Simulation summary

CeIr2Ge2 (space group P4/nmm), (100) surface, 8.4 Å film by DFT-r2SCAN (remark: doubtful: it includes the strain energy of another functional's geometry) -> E_surf 1.54 J/m²
YB2C (space group Pbam), S substituting for B (next to 1 B and 2 C), 1 in 16 by r²SCAN+SOC (remark: doubtful: it includes the strain energy of another functional's geometry) -> energy of substitution 2.63 eV
Cu3Nb2O8 (space group P-1, #2), Rh-on-Nb substitution, 1/4 substitution by DFT-r2SCAN (remark: not the ground state; doubtful: two programs disagree under PBEsol) -> total spin magnetic moment of the cell 4 μB
LaNiAl (space group P2_1/c, #14), Cd-on-Al substitution, 1/8 substitution by DFT-r2SCAN -> energy of substitution 0.82 eV
Zn6S2TeSe3 (space group P1, #1) by vdW-DF-cx -> electron effective mass 0.12 mₑ
AgCdAlTe3 (space group Cm, #8), (0 1 0) face, 4.4 Å thick film by HISS+SOC -> E_vac − E_CBM 3.00 eV
AlB2PAs2 (space group Imm2), (100) surface, 3.5 Å film by DFT-PBEsol -> calculated minimum direct band gap 1.481 eV
LaZnGa3 (space group P-1, #2), neutral Ga-site vacancy (5-fold site), vs. pure elements, 30 atoms/cell by r²SCAN+SOC (remark: doubtful: it includes the strain energy of another functional's geometry) -> formation enthalpy 0.92 eV
Sn5Ge7 (space group Cm), Si substituting for Ge (site 2 of 7), 14.3% Si by DFT-PBEsol -> near-Fermi-level density of states (DOS, window half-width ≈ 0.4 eV) 0.103 states/eV per atom
RuIr (space group Pmma), (001) surface, 4.7 Å film by PBEsol+DMFT -> maximum long-time d-shell magnetic moment in the paramagnetic phase 0.159 μB, largest instantaneous d-electron local moment 1.607 μB, m*/m_band 1.127
Pb2CdS3 (space group Immm, #71), (0 0 1) face, 12.1 Å thick film by LAK (remark: doubtful: it includes the strain energy of another functional's geometry) -> E_surf 0.30 J/m²
LiBaAs (space group P-6m2, #187), Sr-on-Ba substitution, 1/8 substitution by r²SCAN+D3(BJ) -> energy of substitution 0.11 eV
MoMn2Ga (space group Fm-3m), (110) surface, 4.1 Å film by DFT-PBEsol (remark: doubtful) -> electron work function 4.75 eV
InSe3 (space group P1, #1), 2D sheet, 1-layer by mTASK (remark: doubtful) -> E_vac − E_CBM 3.34 eV
Sn3GeSSe7 (space group Cm) by r²SCAN+D3(BJ) -> lattice parameter a 13.94 Å, lattice constant b 3.751 Å, lattice constant c 12.98 Å
NaTl2AlF6 (space group Fm-3m, #225) by DFT-PBEsol -> electron effective mass 0.46 mₑ